Calculated properties

SevenNet-l3i5 (machine-learned potential) run on Be2Zn3SSe4 (I-4m2) finished: elastic constant C44 = 41.10 GPa, Poisson's ratio (Hill average) = 0.303, longitudinal speed of sound in a polycrystal = 4.961 km/s, transverse speed of sound in a polycrystal = 2.636 km/s, elastic Debye temperature = 320.8 K
SevenNet-l3i5 (machine-learned potential) run on V4MnIr5 (P4/mmm) finished: elastic constant C44 = 154.8 GPa, Poisson's ratio (Hill average) = 0.320
PET-OMAD-S (machine-learned potential) run on Sr2Cu4Ga3Sn (P-4m2) (remark: doubtful: the cell is unstable against strain in DFT) finished: elastic constant C44 = 12.81 GPa, Poisson's ratio (Hill average) = 0.362
MACE-MPA-0 (machine-learned potential) run on Y4HfRh5 (P4/mmm) finished: elastic constant C44 = 37.42 GPa, Poisson's ratio (Hill average) = 0.347, longitudinal speed of sound in a polycrystal = 4.345 km/s, transverse speed of sound in a polycrystal = 2.101 km/s, elastic Debye temperature = 259.9 K
PET-MAD-S 1.6 (machine-learned potential) run on Sc3Pd2In3 (P-62m) finished: elastic constant C44 = 59.05 GPa, Poisson's ratio (Hill average) = 0.238, longitudinal speed of sound in a polycrystal = 4.512 km/s, transverse speed of sound in a polycrystal = 2.647 km/s, elastic Debye temperature = 320.6 K
PET-MAD-S 1.6 (machine-learned potential) run on Ta2NbSiC4 (P3m1) finished: elastic constant C44 = 79.37 GPa, Poisson's ratio (Hill average) = 0.305, longitudinal speed of sound in a polycrystal = 6.345 km/s, transverse speed of sound in a polycrystal = 3.361 km/s, elastic Debye temperature = 473.4 K
DFT (PBEsol) run on In2GaAsSb2 (I-4m2) finished: elastic constant C44 = 32.35 GPa, Poisson's ratio (Hill average) = 0.284, Vickers hardness (empirical estimate) = 3.756 GPa, longitudinal speed of sound in a polycrystal = 3.828 km/s, transverse speed of sound in a polycrystal = 2.103 km/s, elastic Debye temperature = 223.6 K
PET-OMat-S (machine-learned potential) run on IrGa4Al (I4/mcm) finished: elastic constant C44 = 23.55 GPa, Poisson's ratio (Hill average) = 0.310
SevenNet-l3i5 (machine-learned potential) run on Y5PtS4 (I4/mmm) finished: elastic constant C44 = 15.66 GPa, Poisson's ratio (Hill average) = 0.354, longitudinal speed of sound in a polycrystal = 4.726 km/s, transverse speed of sound in a polycrystal = 2.248 km/s, elastic Debye temperature = 268.8 K
PET-OMat-S (machine-learned potential) run on Sc2FeCo3 (P6_3/mmc) finished: elastic constant C44 = 38.27 GPa, Poisson's ratio (Hill average) = 0.321, longitudinal speed of sound in a polycrystal = 5.042 km/s, transverse speed of sound in a polycrystal = 2.591 km/s, elastic Debye temperature = 359.4 K
MACE-MPA-0 (machine-learned potential) run on LiRuO3 (R3c) finished: elastic constant C44 = 80.40 GPa, Poisson's ratio (Hill average) = 0.298, longitudinal speed of sound in a polycrystal = 6.713 km/s, transverse speed of sound in a polycrystal = 3.601 km/s, elastic Debye temperature = 555.8 K
DFT (LDA) run on CaGa2SnO6 (R-3) finished: elastic constant C44 = 40.91 GPa, highest zone-centre vibration of the computed cell = 600.6 cm⁻¹, Poisson's ratio (Hill average) = 0.274, longitudinal speed of sound in a polycrystal = 6.316 km/s, transverse speed of sound in a polycrystal = 3.524 km/s, elastic Debye temperature = 501.3 K
SevenNet-l3i5 (machine-learned potential) run on Ca3Mg4 (I4/mmm) finished: elastic constant C44 = 15.54 GPa, Poisson's ratio (Hill average) = 0.343
SevenNet-l3i5 (machine-learned potential) run on TaNb4Mo5 (P4/mmm) finished: elastic constant C44 = 41.35 GPa, Poisson's ratio (Hill average) = 0.407, longitudinal speed of sound in a polycrystal = 5.285 km/s, transverse speed of sound in a polycrystal = 2.094 km/s, elastic Debye temperature = 274.5 K
PET-OMat-S (machine-learned potential) run on WRuNi2 (I-4m2) finished: elastic constant C44 = 126.6 GPa, Poisson's ratio (Hill average) = 0.321, longitudinal speed of sound in a polycrystal = 5.417 km/s, transverse speed of sound in a polycrystal = 2.784 km/s, elastic Debye temperature = 396.3 K
hybrid DFT (HSE06) run on SrVAlS4 (P4/nbm) finished: elastic constant C44 = 13.76 GPa, largest spin moment on one atom = 1.817 μB, Poisson's ratio (Hill average) = 0.280, longitudinal speed of sound in a polycrystal = 4.578 km/s, transverse speed of sound in a polycrystal = 2.532 km/s, elastic Debye temperature = 290.2 K